First-principles data

With DFT (r2SCAN), we obtain for a neutral Al vacancy (next to 13 Cu and 1 Ru) in RuCu8Al3 in P3m1 (48-atom cell) an average DOS within approximately ±0.4 eV of the Fermi level of 0.335 states/eV per atom.
Calculations on Co on the Ni site (site 1 of 3) in Ni3Fe3Mn in No. 160 (doped with 16.7% cobalt) with DFT (r2SCAN) yield an average DOS within approximately ±0.4 eV of the Fermi level of 0.977 states/eV per atom, a spin polarisation near the Fermi level of -39.47 %, a total magnetization of the cell of 26.2 Bohr magnetons and a maximum site-projected spin moment of 2.711 Bohr magnetons.
Calculations on NbRbCsCl4Br2 in No. 119 with DFT (r2SCAN) yield an average DOS within approximately ±0.4 eV of the Fermi level of 0.818 states/eV per atom, a G_VRH of 6.98 GPa, a Young's modulus (Voigt–Reuss–Hill average) of 17.83 GPa, a mixing enthalpy with respect to I4/mmm Rb2NbCl4Br2 and I4/mmm Cs2NbCl4Br2 of 2.482 meV/atom, a ν_VRH of 0.277 and an aggregate compressional wave velocity V_P of 2.503 km s⁻¹.
Calculations on Mg on the Nb site (12-fold site) in Nb3B2 in No. 127 (substitution level 1/18) with DFT-PBEsol yield an average DOS within approximately ±0.4 eV of the Fermi level of 0.347 states/eV per atom.
With DFT (r2SCAN), we obtain for Te on the Sb site in Ge2SbS3 in No. 2 (substitution level 1/6) an average DOS within approximately ±0.4 eV of the Fermi level of 0.173 states/eV per atom.
Calculations on AlZn3Ca2 in No. 8 with hybrid DFT (HSE06) yield an average DOS within approximately ±0.4 eV of the Fermi level of 0.385 states/eV per atom.
Calculations on Cu3Mg2Ge in No. 194 with HSEsol yield an average DOS within approximately ±0.4 eV of the Fermi level of 0.164 states/eV per atom.
Calculations on a neutral missing Rh atom (14-fold site) in Rh5VMg2B2 in No. 127 (cell size N_atoms = 40) with MS1 (remark: doubtful: a label or description may not fit the structure that was computed) yield an average DOS within approximately ±0.4 eV of the Fermi level of 0.341 states/eV per atom, a spin polarisation near the Fermi level of 24.16 %, a total magnetization of the cell of 3.239 Bohr magnetons and a maximum site-projected spin moment of 1.114 Bohr magnetons.
Calculations on Zn5CuIr2 in No. 139 with hybrid DFT (HSE06) (remark: doubtful) yield an average DOS within approximately ±0.4 eV of the Fermi level of 0.270 states/eV per atom.
Calculations on a neutral Ta-on-Fe antisite in TaFe4In in F-43m (24-atom cell) with rMS-RPBEl yield an average DOS within approximately ±0.4 eV of the Fermi level of 0.629 states/eV per atom, a spin polarisation near the Fermi level of -2.53 %, a total magnetization of the cell of 24.57 Bohr magnetons and a maximum site-projected spin moment of 2.043 Bohr magnetons.
With DFT-PBEsol, we obtain for a neutral missing Y atom (site 1 of 2) in SnY4N2S in No. 187 (cell size N_atoms = 32) an average DOS within approximately ±0.4 eV of the Fermi level of 0.320 states/eV per atom.
With DFT (r2SCAN), we obtain for neutral antisite Zn on the Mg sublattice (site 2 of 2) in AlZnMg6 in No. 156 (cell size N_atoms = 72) an average DOS within approximately ±0.4 eV of the Fermi level of 0.364 states/eV per atom.
With OFR2, we obtain for Pd5TiSb in No. 123 an average DOS within approximately ±0.4 eV of the Fermi level of 0.644 states/eV per atom.
With hybrid DFT (HSE06), we obtain for neutral antisite C on the N sublattice (site 3 of 3) in VZr4C2N3 in No. 44 (cell size N_atoms = 30) an average DOS within approximately ±0.4 eV of the Fermi level of 0.303 states/eV per atom.
Calculations on Al on the Ga site (5-fold site) in Ga6Pt4Ca in No. 187 (substitution level 1/18) with DFT-PBEsol yield an average DOS within approximately ±0.4 eV of the Fermi level of 0.369 states/eV per atom.
Calculations on PtCoNi6 in No. 187 with WC yield an average DOS within approximately ±0.4 eV of the Fermi level of 1.515 states/eV per atom, a spin polarisation near the Fermi level of -65.68 % and a maximum site-projected spin moment of 1.886 Bohr magnetons.
With vdW-DF, we obtain for Fe substituting for Ni (site 2 of 7) in PdNi7Ge4 in Pm (1 in 14) an average DOS within approximately ±0.4 eV of the Fermi level of 0.506 states/eV per atom.
Calculations on Ni on the Cr site (site 1 of 2) in ZrHfCr2N4 in No. 160 (substitution level 1/8) with DFT-PBEsol (remark: doubtful) yield an average DOS within approximately ±0.4 eV of the Fermi level of 0.474 states/eV per atom, a spin polarisation near the Fermi level of -3.20 % and a total magnetization of the cell of 17.16 Bohr magnetons.
With hybrid DFT (HSE06), we obtain for neutral antisite In on the Al sublattice in Al2InY5 in No. 69 (cell size N_atoms = 32) an average DOS within approximately ±0.4 eV of the Fermi level of 0.677 states/eV per atom.
Calculations on a neutral Rh-on-Hf antisite in HfRhNiSn in F-43m (32-atom cell) with BLYP yield an average DOS within approximately ±0.4 eV of the Fermi level of 0.696 states/eV per atom.
Calculations on Rh3Co3Ru2 in P2/m with BEEF-vdW yield an average DOS within approximately ±0.4 eV of the Fermi level of 1.521 states/eV per atom, a spin polarisation near the Fermi level of -7.24 % and a maximum site-projected spin moment of 1.387 Bohr magnetons.
Calculations on RhIrY2 in No. 123 with DFT-PBEsol yield an average DOS within approximately ±0.4 eV of the Fermi level of 0.419 states/eV per atom.
With vdW-DF-C09, we obtain for CuSr2SO2 in No. 71 an average DOS within approximately ±0.4 eV of the Fermi level of 0.157 states/eV per atom.
Calculations on FeIr3Ag2Rh10 in P4mm (middle pair) with BEEF-vdW yield an average DOS within approximately ±0.4 eV of the Fermi level of 1.318 states/eV per atom, a spin polarisation near the Fermi level of -4.78 % and a maximum site-projected spin moment of 3.078 Bohr magnetons.